Crystal, Symmetry, Method, Site moments (In) [μB]
Zr3Fe8In, R3m, r²SCAN, -0.09